* cleavage of the Si–O bond by HF in water for the SiF3-OSiH3 cluster model of SiO2, 1 further explicit water, etchant at 1 mol/L, associative path: ωB97M-V/SMD//B3LYP-D4 (remark: this method missed its lab check) G_rel of the reactant complex (RC) at 25 °C, with the infinitely separated reactants set to zero 19.9 kJ/mol, relative Gibbs energy of TS1 (Si-F bond forming and H transfer, 25 °C, separated reactants taken as zero) 32.1 kJ/mol, Gibbs free energy of the first intermediate (adduct) relative to the separated reactants at 25 °C 28.2 kJ/mol, relative free energy of the second transition structure (H transfer) at 25 °C, with the sum of the isolated reactants set to zero 58.4 kJ/mol, relative Gibbs energy of the post-reaction complex (25 °C, separated reactants as zero) 20.6 kJ/mol
* aqueous cleavage of the Si-O bond of Si(OH)3-OAs(OH)2 (a cluster model of arsenic-doped oxide) by F⁻ with NH4⁺, 3 further explicit waters, etchant at 1 mol/L, its parts already together, associative path: PBE0-D3(BJ)/SMD//B3LYP-D4 (remark: this method missed its lab check) G_rel of the reactant complex (RC) at 25 °C, with the infinitely separated reactants set to zero -1.1 kJ/mol, activation free energy from the separated reactants to the first transition state (Si–F bond formation) at 25 °C 38.0 kJ/mol, ΔG of the adduct intermediate with respect to the separate reactants at 25 °C 22.7 kJ/mol, G_rel(TS2) at 25 °C (Si–O bond rupture, isolated reactants = 0) 45.0 kJ/mol, relative Gibbs energy of the post-reaction complex (25 °C, separated reactants as zero) 14.2 kJ/mol
* aqueous Si-O hydrolysis of low-k OSG (cluster model Si(CH3)(OH)2-OSiH3), 6 further explicit waters, in pure water, associative path: ωB97M-V/SMD//B3LYP-D4 (remark: this method missed its lab check) G_rel of the reactant complex (RC) at 25 °C, with the infinitely separated reactants set to zero 8.0 kJ/mol, ΔG of the adduct intermediate with respect to the separate reactants at 25 °C 95.2 kJ/mol, G_rel(TS2) at 25 °C (Si–O bond rupture, isolated reactants = 0) 103.7 kJ/mol, relative Gibbs energy of the post-reaction complex (25 °C, separated reactants as zero) 27.3 kJ/mol
* Si(NH2)2(OH)-NHSiH3 + H3PO4 reaction in water (Si–N bond breaking, silicon nitride cluster model), 4 further explicit waters, etchant at 1 mol/L, associative path: LC-ωPBE-D3(BJ)/SMD//B3LYP-D4 (remark: this method missed its lab check) G_rel of the reactant complex (RC) at 25 °C, with the infinitely separated reactants set to zero -5.3 kJ/mol, Gibbs free energy of the first intermediate (adduct) relative to the separated reactants at 25 °C -42.1 kJ/mol, G(TS2, 3 H transfers) − G(separated reactants) at 25 °C -31.5 kJ/mol, second-intermediate free energy referenced to the free reactants (adduct, 25 °C) -70.2 kJ/mol, ΔG(TS3, Si–O formation) vs. separated reactants at 25 °C -39.4 kJ/mol, Gibbs free energy of the third intermediate (adduct) relative to the separated reactants at 25 °C -42.7 kJ/mol
* hydrolytic cleavage by H3O⁺(aq) of the Si–O bond in Si(OH)3-OH, 4 further explicit waters, etchant at 1 mol/L, associative path: ωB97M-V/C-PCM//B3LYP-D4 (remark: this method missed its lab check; probably too high, as the hydronium must stay beside the bond) G_rel of the reactant complex (RC) at 25 °C, with the infinitely separated reactants set to zero 30.5 kJ/mol, ΔG of the adduct intermediate with respect to the separate reactants at 25 °C 61.6 kJ/mol, ΔG(separated reactants → TS2) for Si–O bond cleavage with 2 transfers of H at 25 °C 71.9 kJ/mol, relative Gibbs energy of the post-reaction complex (25 °C, separated reactants as zero) 20.0 kJ/mol
* the aqueous cleavage of the Si-N bond of Si(OH)2F-NHSiH3 (a cluster model of silicon nitride) by F⁻ with NH4⁺, 3 further explicit waters, etchant at 1 mol/L, its parts already together, associative path: ωB97M-V/C-PCM//B3LYP-D4 (remark: this method missed its lab check) G_rel of the reactant complex (RC) at 25 °C, with the infinitely separated reactants set to zero 8.2 kJ/mol, activation free energy from the separated reactants to the first transition state (Si–F bond formation) at 25 °C 25.1 kJ/mol, Gibbs free energy of the first intermediate (adduct) relative to the separated reactants at 25 °C 2.3 kJ/mol, relative free energy of the second transition structure (H transfer) at 25 °C, with the sum of the isolated reactants set to zero 26.4 kJ/mol, second-intermediate free energy referenced to the free reactants (adduct, 25 °C) 8.2 kJ/mol, Gibbs energy ΔG at 25 °C of transition state 3 (silicon–nitrogen bond cleavage accompanied by hydrogen transfer) referenced to infinitely separated reactants 7.8 kJ/mol
* Si–Ge bond cleavage in Si(GeH3)3-GeH3 (a cluster model of SiGe) by aqueous F⁻ in the presence of NH4⁺, 3 further explicit waters, etchant at 1 mol/L, its parts already together, associative path: ωB97M-V/C-PCM//B3LYP-D4 (remark: this method missed its lab check) G_rel of the reactant complex (RC) at 25 °C, with the infinitely separated reactants set to zero 48.5 kJ/mol, activation free energy from the separated reactants to the first transition state (Si–F bond formation) at 25 °C 77.4 kJ/mol, Gibbs free energy of the first intermediate (adduct) relative to the separated reactants at 25 °C 63.4 kJ/mol, G_rel(TS2) at 25 °C (Si–Ge bond rupture, isolated reactants = 0) 88.8 kJ/mol, second-intermediate free energy referenced to the free reactants (bond broken, entering group bonded to the centre, 25 °C) 92.3 kJ/mol, relative free energy of TS3 (2 H transfers, 25 °C, isolated reactants = 0) 116.0 kJ/mol
* Si-O scission of Si(CF3)(OH)2-OSiH3 by HF2⁻ in water, modelling a low-k film or a silane-derived monolayer, 3 further explicit waters, etchant at 1 mol/L, associative path: ωB97M-V/SMD//B3LYP-D4 (remark: this method missed its lab check) G_rel of the reactant complex (RC) at 25 °C, with the infinitely separated reactants set to zero 3.5 kJ/mol, activation free energy from the separated reactants to the first transition state (Si–F bond formation) at 25 °C 10.9 kJ/mol, Gibbs free energy of the first intermediate (adduct) relative to the separated reactants at 25 °C -18.5 kJ/mol, second-intermediate free energy referenced to the free reactants (adduct, 25 °C) 8.9 kJ/mol, free energy of the third transition state (Si-O bond breaking) with respect to the isolated reactants at 25 °C 13.6 kJ/mol, relative Gibbs energy of the post-reaction complex (25 °C, separated reactants as zero) -30.3 kJ/mol
* SiF3-NHSiH3 + HF reaction in water (Si–N bond breaking, silicon nitride cluster model), 1 further explicit water, etchant at 1 mol/L, associative path: DLPNO-CCSD(T)/CBS//B3LYP-D4 plus ωB97M-V/SMD solvation (remark: this method missed its lab check) G_rel of the reactant complex (RC) at 25 °C, with the infinitely separated reactants set to zero 27.1 kJ/mol, relative Gibbs energy of TS1 (Si-F bond forming and H transfer, 25 °C, separated reactants taken as zero) 40.5 kJ/mol, Gibbs free energy of the first intermediate (adduct) relative to the separated reactants at 25 °C 34.1 kJ/mol, relative free energy of the second transition structure (H transfer) at 25 °C, with the sum of the isolated reactants set to zero 56.3 kJ/mol, second-intermediate free energy referenced to the free reactants (adduct, 25 °C) -27.1 kJ/mol, ΔG(TS3, Si–O formation) vs. separated reactants at 25 °C -16.5 kJ/mol
* aqueous cleavage of the Si-C bond of Si(OH)2-CH2 in the ring Si(OH)2CH2(SiH2CH2) (a cluster model of SiC or SiCO) by HF, 3 further explicit waters, etchant at 1 mol/L, associative path: ωB97M-V/C-PCM//B3LYP-D4 (remark: this method missed its lab check) G_rel of the reactant complex (RC) at 25 °C, with the infinitely separated reactants set to zero 21.2 kJ/mol, relative Gibbs energy of TS1 (Si-F bond forming and H transfer, 25 °C, separated reactants taken as zero) 68.8 kJ/mol, ΔG of the adduct intermediate with respect to the separate reactants at 25 °C 69.8 kJ/mol, ΔG(TS2) vs. separated reactants (Si–C scission, 2 H transfers, 25 °C) 108.1 kJ/mol, relative Gibbs energy of the post-reaction complex (25 °C, separated reactants as zero) -167.5 kJ/mol
* the aqueous oxidation of the Si-H bond of Si(SiH3)(OH)2-H (a cluster model of silicon) by H2SO5, 3 further explicit waters, etchant at 1 mol/L, its parts already together, multistep oxidation: LC-ωPBE-D3(BJ)/SMD//B3LYP-D4 (remark: this method missed its lab check) G_rel of the reactant complex (RC) at 25 °C, with the infinitely separated reactants set to zero 17.0 kJ/mol, relative Gibbs energy of TS1 (Si-O bond forming and H transfer, 25 °C, separated reactants taken as zero) 57.5 kJ/mol, ΔG of the adduct intermediate with respect to the separate reactants at 25 °C 43.1 kJ/mol, free-energy barrier height of TS2 vs. free reactants (H–O made, Si–H and O–O broken, 2 H transferred), 25 °C 107.8 kJ/mol, relative Gibbs energy of the post-reaction complex (25 °C, separated reactants as zero) -452.4 kJ/mol
* oxidation of the Si-Si bond in the SiGe cluster model Si(OH)3-Si(GeH3)3 by aqueous H2O2, 3 further explicit waters, etchant at 1 mol/L, multistep oxidation: LC-ωPBE-D3(BJ)/SMD//B3LYP-D4 (remark: this method missed its lab check) G_rel of the reactant complex (RC) at 25 °C, with the infinitely separated reactants set to zero 22.1 kJ/mol, ΔG of the adduct intermediate with respect to the separate reactants at 25 °C 79.8 kJ/mol, ΔG(TS2) vs. separated reactants (Si–O forming, Si–Si and O–O breaking, 2 H transfers, 25 °C) 118.7 kJ/mol, relative Gibbs energy of the post-reaction complex (25 °C, separated reactants as zero) -494.2 kJ/mol
* aqueous oxidation of the Si-Si bond of SiF3-SiH2CH3 (a cluster model of carbon-doped silicon) by peracetic acid, 3 further explicit waters, etchant at 1 mol/L, multistep oxidation: r2SCAN-D4/SMD//B3LYP-D4 (remark: this method missed its lab check) G_rel of the reactant complex (RC) at 25 °C, with the infinitely separated reactants set to zero 23.7 kJ/mol, relative Gibbs energy of TS1 (Si-O bond forming and H transfer, 25 °C, separated reactants taken as zero) 29.7 kJ/mol, ΔG of the adduct intermediate with respect to the separate reactants at 25 °C 20.0 kJ/mol, Gibbs free energy of TS2 (Si–O formation, Si–Si and O–O cleavage, H transfer) relative to the separated reactants at 25 °C 8.8 kJ/mol, relative Gibbs energy of the post-reaction complex (25 °C, separated reactants as zero) -522.6 kJ/mol
* the aqueous cleavage of the Sn-O bond of Sn(OH)-OSnOH (a cluster model of SnO) by H3PO4, 3 further explicit waters, etchant at 1 mol/L, a path on which the metal first binds the new group: ωB97M-V/C-PCM//B3LYP-D4 (remark: this method missed its lab check; includes the metal's uptake of water; the metal may hold too few waters; forms with a further bridge, which can be much lower, were left out) G_rel of the reactant complex (RC) at 25 °C, with the infinitely separated reactants set to zero -99.0 kJ/mol, activation free energy from the separated reactants to the first transition state (Sn–O bond formation) at 25 °C -103.3 kJ/mol, free energy at 25 °C of the intermediate with the bond unbroken and a new non-aqua ligand on the metal centre, relative to the isolated reactants -122.8 kJ/mol, relative Gibbs energy of the post-reaction complex (25 °C, separated reactants as zero) -115.2 kJ/mol
* oxidation of GeH3-H at its Ge-H bond by NH3-containing aqueous H2O2, 3 further explicit waters, etchant at 1 mol/L, its parts already together, one-step oxidation: DLPNO-CCSD(T)/CBS//B3LYP-D4 plus ωB97M-V/SMD solvation (remark: this method missed its lab check) G_rel of the reactant complex (RC) at 25 °C, with the infinitely separated reactants set to zero 25.8 kJ/mol, Gibbs energy of the transition state relative to the separated reactants (Ge-O forms, H-O forms, Ge-H breaks, O-O breaks and H transfer, 25 °C) 141.8 kJ/mol, relative Gibbs energy of the post-reaction complex (25 °C, separated reactants as zero) -344.7 kJ/mol
* aqueous cleavage of the Si-O bond of Si(OH)3-OPO(OH)2 (a cluster model of phosphosilicate glass) by HF with HCl, 3 further explicit waters, etchant at 1 mol/L, its parts already together, associative path: PBE0-D3(BJ)/SMD//B3LYP-D4 (remark: this method missed its lab check) G_rel of the reactant complex (RC) at 25 °C, with the infinitely separated reactants set to zero -20.5 kJ/mol, relative Gibbs energy of TS1 (Si-F bond forming and H transfer, 25 °C, separated reactants taken as zero) 26.4 kJ/mol, ΔG of the adduct intermediate with respect to the separate reactants at 25 °C -23.3 kJ/mol, G_rel(TS2) at 25 °C (Si–O bond rupture, isolated reactants = 0) -5.6 kJ/mol, relative Gibbs energy of the post-reaction complex (25 °C, separated reactants as zero) -35.6 kJ/mol
* Si(OH)3-Si(GeH3)3/F⁻ etch reaction (SiGe cluster model, Si-Si bond breaking, aqueous), 3 further explicit waters, etchant at 1 mol/L, associative path: LC-ωPBE-D3(BJ)/SMD//B3LYP-D4 (remark: this method missed its lab check) G_rel of the reactant complex (RC) at 25 °C, with the infinitely separated reactants set to zero 19.3 kJ/mol, activation free energy from the separated reactants to the first transition state (Si–F bond formation) at 25 °C 51.8 kJ/mol, Gibbs free energy of the first intermediate (adduct) relative to the separated reactants at 25 °C 30.6 kJ/mol, ΔG_TS2 (Si-Si breaking, T = 25 °C, relative to the free reactants) 56.1 kJ/mol, second-intermediate free energy referenced to the free reactants (bond broken, entering group bonded to the centre, 25 °C) 27.9 kJ/mol, ΔG(TS3, H transfer) vs. separated reactants at 25 °C 35.0 kJ/mol
* the aqueous cleavage of the Si-Ge bond of SiH3-GeH3 (a cluster model of SiGe) by OH⁻ with N(CH3)4⁺, 3 further explicit waters, etchant at 1 mol/L, its parts already together, associative path: r2SCAN-D4/SMD//B3LYP-D4 (remark: this method missed its lab check) G_rel of the reactant complex (RC) at 25 °C, with the infinitely separated reactants set to zero 26.8 kJ/mol, activation free energy from the separated reactants to the first transition state (Si–O bond formation) at 25 °C 47.4 kJ/mol, Gibbs free energy of the first intermediate (adduct) relative to the separated reactants at 25 °C 18.5 kJ/mol, second-intermediate free energy referenced to the free reactants (bond broken, entering group bonded to the centre, 25 °C) 5.6 kJ/mol, ΔG(TS3, H transfer) vs. separated reactants at 25 °C 3.5 kJ/mol, relative Gibbs energy of the post-reaction complex (25 °C, separated reactants as zero) -60.7 kJ/mol
* cleavage of the Si–Si bond in the Si cluster model Si(SiH3)(OH)2-SiH3 by HF in water, no further explicit waters, etchant at 1 mol/L, direct path with no adduct: DLPNO-CCSD(T)/CBS//B3LYP-D4 plus ωB97M-V/SMD solvation (remark: this method missed its lab check) G_rel of the reactant complex (RC) at 25 °C, with the infinitely separated reactants set to zero 6.8 kJ/mol, TS ΔG relative to infinitely separated reactants, Si-F bond formation, Si-Si bond cleavage and H transfer, 25 °C 168.3 kJ/mol, relative Gibbs energy of the post-reaction complex (25 °C, separated reactants as zero) -131.9 kJ/mol
* aqueous-phase reaction of HF plus H3O⁺ with the zirconium silicate model cluster ZrF3–OSi(OH)3 that breaks the Zr–O bond, 3 further explicit waters, etchant at 1 mol/L, its parts already together, a path on which the metal first binds the new group: ωB97M-V/SMD//B3LYP-D4 (remark: this method missed its lab check; includes the metal's uptake of water; the metal may hold too few waters; forms with a further bridge, which can be much lower, were left out) G_rel of the reactant complex (RC) at 25 °C, with the infinitely separated reactants set to zero -53.1 kJ/mol, activation free energy from the separated reactants to the first transition state (Zr–F bond formation) at 25 °C -26.3 kJ/mol, ΔG of the first intermediate (bond unbroken, new non-aqua ligand on the metal) vs. separated reactants at 25 °C -27.6 kJ/mol, G_rel of intermediate 2 after coordination of a new non-water ligand to the metal and before bond cleavage (25 °C, reference: separated reactants) -69.5 kJ/mol, ΔG(TS3, H transfer) vs. separated reactants at 25 °C -62.3 kJ/mol, IM3 free energy (ΔG) measured from the separate reactants at 25 °C with a new group other than water attached to the metal before bond cleavage -67.7 kJ/mol
* SiF3-NHSiH3 + H3PO4 reaction in water (Si–N bond breaking, silicon nitride cluster model), 2 further explicit waters, etchant at 1 mol/L, associative path: r2SCAN-D4/SMD//B3LYP-D4 (remark: this method missed its lab check) G_rel of the reactant complex (RC) at 25 °C, with the infinitely separated reactants set to zero 24.5 kJ/mol, Gibbs free energy of the first intermediate (adduct) relative to the separated reactants at 25 °C 3.6 kJ/mol, relative free energy of the second transition structure (H transfer) at 25 °C, with the sum of the isolated reactants set to zero 10.7 kJ/mol, second-intermediate free energy referenced to the free reactants (adduct, 25 °C) -12.9 kJ/mol, relative Gibbs energy of the post-reaction complex (25 °C, separated reactants as zero) -49.8 kJ/mol
* cleavage of the Ge–Se bond by H3PO4 in water for the GeH2(OH)-SeGeH3 cluster model of GeSe, 3 further explicit waters, etchant at 1 mol/L, direct path with no adduct: ωB97M-V/SMD//B3LYP-D4 (remark: this method missed its lab check) G_rel of the reactant complex (RC) at 25 °C, with the infinitely separated reactants set to zero 18.5 kJ/mol, relative Gibbs energy of the post-reaction complex (25 °C, separated reactants as zero) 39.8 kJ/mol
* Sc-O bond breaking by acid hydrolysis (H3O⁺, aqueous) in the ScF2(H2O)-OSc(OH)2(H2O) cluster model of Sc2O3, 3 further explicit waters, etchant at 1 mol/L, hydrolysis: ωB97M-V/C-PCM//B3LYP-D4 (remark: this method missed its lab check; includes the metal's uptake of water; the metal may hold too few waters; forms with a further bridge, which can be much lower, were left out) G_rel of the reactant complex (RC) at 25 °C, with the infinitely separated reactants set to zero -173.9 kJ/mol, relative Gibbs free energy of the Sc–O cleavage TS at 25 °C (separated reactants = 0) -114.0 kJ/mol
* oxidation of the Ge-H bond of GeH2(GeH3)-H (Ge cluster model) by H2O2(aq) with HCl(aq), 3 further explicit waters, etchant at 1 mol/L, its parts already together, one-step oxidation: LC-ωPBE-D3(BJ)/SMD//B3LYP-D4 (remark: this method missed its lab check) G_rel of the reactant complex (RC) at 25 °C, with the infinitely separated reactants set to zero 22.2 kJ/mol, Gibbs energy of activation Δ‡G at 25 °C referenced to the separated reactants (Ge–O and H–O bond making, Ge–H and O–O bond breaking) 149.3 kJ/mol, relative Gibbs energy of the post-reaction complex (25 °C, separated reactants as zero) -356.6 kJ/mol
* aqueous oxidation of the SiF2-Si back bond at an edge site of an H-capped Si10 cluster modelling silicon (100), by H2O2 with HCl, 3 further explicit waters, etchant at 1 mol/L, its parts already together, multistep oxidation: ωB97M-V/SMD//B3LYP-D4 (remark: this method missed its lab check) G_rel of the reactant complex (RC) at 25 °C, with the infinitely separated reactants set to zero 28.8 kJ/mol, ΔG of the adduct intermediate with respect to the separate reactants at 25 °C 59.9 kJ/mol, Gibbs energy of the second transition state relative to the separated reactants (2 Si-O bonds form, Si-Si breaks, O-O breaks and H transfer, 25 °C) 72.7 kJ/mol, relative Gibbs energy of the post-reaction complex (25 °C, separated reactants as zero) -501.2 kJ/mol
* the aqueous cleavage of the Si-Si bond of SiF3-SiH2BH3⁻ (a cluster model of boron-doped silicon) by water, 3 further explicit waters, in pure water, associative path: DLPNO-CCSD(T)/CBS//B3LYP-D4 plus ωB97M-V/SMD solvation (remark: this method missed its lab check) G_rel of the reactant complex (RC) at 25 °C, with the infinitely separated reactants set to zero 24.9 kJ/mol, Gibbs energy change at 25 °C on going from the separated reactants to transition state 1 (Si-O formation accompanied by 2 H transfers) 77.5 kJ/mol, ΔG of the adduct intermediate with respect to the separate reactants at 25 °C 56.1 kJ/mol, ΔG(TS2) vs. separated reactants (Si-Si breaks, H transfer, 25 °C) 155.8 kJ/mol, relative Gibbs energy of the post-reaction complex (25 °C, separated reactants as zero) -74.5 kJ/mol
* reaction in which the OH⁻ anion, accompanied by the N(CH3)4⁺ cation, splits the Si–O bond of Si(OSiH3)(CH3)2–OSiH3 (a cluster model of a low-permittivity organosilicate) in water, 3 further explicit waters, etchant at 1 mol/L, its parts already together, associative path: r2SCAN-D4/SMD//B3LYP-D4 (remark: this method missed its lab check) G_rel of the reactant complex (RC) at 25 °C, with the infinitely separated reactants set to zero 27.7 kJ/mol, activation free energy from the separated reactants to the first transition state (Si–O bond formation) at 25 °C 60.2 kJ/mol, ΔG of the adduct intermediate with respect to the separate reactants at 25 °C 39.1 kJ/mol, G_rel(TS2) at 25 °C (Si–O bond rupture, isolated reactants = 0) 50.5 kJ/mol, relative Gibbs energy of the post-reaction complex (25 °C, separated reactants as zero) -8.6 kJ/mol
* aqueous cleavage of the Si-O bond of SiF-O at a corner of the prism Si6O9, on the edge between its two triangles, whose other corners bear H (a cluster model of SiO2) by OH⁻, 3 further explicit waters, etchant at 1 mol/L, associative path: r2SCAN-D4/SMD//B3LYP-D4 (remark: this method missed its lab check) G_rel of the reactant complex (RC) at 25 °C, with the infinitely separated reactants set to zero 35.9 kJ/mol, relative Gibbs energy of TS1 (Si-O bond forming and H transfer, 25 °C, separated reactants taken as zero) 44.1 kJ/mol, ΔG of the adduct intermediate with respect to the separate reactants at 25 °C -45.5 kJ/mol, G_rel(TS2) at 25 °C (Si–O bond rupture, isolated reactants = 0) -4.6 kJ/mol, relative Gibbs energy of the post-reaction complex (25 °C, separated reactants as zero) -50.3 kJ/mol
* Si–N bond cleavage in Si(CH2SiH3)(OH)2-NHSiH3 (a cluster model of SiCN) by H3PO4 together with H3O⁺ in aqueous solution, 3 further explicit waters, etchant at 1 mol/L, its parts already together, associative path: LC-ωPBE-D3(BJ)/SMD//B3LYP-D4 (remark: this method missed its lab check) G_rel of the reactant complex (RC) at 25 °C, with the infinitely separated reactants set to zero 9.9 kJ/mol, activation free energy from the separated reactants to the first transition state (Si–O bond formation) at 25 °C 43.7 kJ/mol, ΔG of the adduct intermediate with respect to the separate reactants at 25 °C 10.8 kJ/mol, relative Gibbs energy of the post-reaction complex (25 °C, separated reactants as zero) -53.0 kJ/mol
* aqueous oxidation of the Si-H bond of Si(CH3)3-H (a cluster model of hydrogen-rich SiC or SiCO) by peracetic acid, 3 further explicit waters, etchant at 1 mol/L, one-step oxidation: ωB97M-V/SMD//B3LYP-D4 (remark: this method missed its lab check) G_rel of the reactant complex (RC) at 25 °C, with the infinitely separated reactants set to zero 21.5 kJ/mol, relative Gibbs energy of the post-reaction complex (25 °C, separated reactants as zero) -423.2 kJ/mol
* the aqueous cleavage of the Si-N bond of Si(OH)3-N(SiH3)2 (a cluster model of silicon nitride) by H2O2 (keeping its O-O bond), 3 further explicit waters, etchant at 1 mol/L, associative path: ωB97M-V/C-PCM//B3LYP-D4 (remark: this method missed its lab check) G_rel of the reactant complex (RC) at 25 °C, with the infinitely separated reactants set to zero 14.9 kJ/mol, Gibbs free energy of the first intermediate (adduct) relative to the separated reactants at 25 °C 87.9 kJ/mol, relative free energy of the second transition structure (H transfer) at 25 °C, with the sum of the isolated reactants set to zero 106.3 kJ/mol, second-intermediate free energy referenced to the free reactants (adduct, 25 °C) 45.5 kJ/mol, free energy of the third transition state (Si-N bond breaking) with respect to the isolated reactants at 25 °C 48.0 kJ/mol, relative Gibbs energy of the post-reaction complex (25 °C, separated reactants as zero) 11.6 kJ/mol
* the aqueous oxidation of the Si-H bond of SiH2(GeH3)-H (a cluster model of SiGe) by H2O2 with HCl, 3 further explicit waters, etchant at 1 mol/L, its parts already together, one-step oxidation: ωB97M-V/C-PCM//B3LYP-D4 (remark: this method missed its lab check) G_rel of the reactant complex (RC) at 25 °C, with the infinitely separated reactants set to zero 38.2 kJ/mol, relative Gibbs energy of the post-reaction complex (25 °C, separated reactants as zero) -401.3 kJ/mol